{"formula": "free-standing (110) slab of monoclinic (P21/c) ZrO2 with 8 cation layers", "case": "surface loading of 3 H2O for every 39 Å² of each face", "xc": "PBEsol on r²SCAN+rVV10 geometries", "remark": "not checked against measurements", "relative energy (references: bulk monoclinic P21/c and free H2O, 0 K) [meV per cation]": -104.0}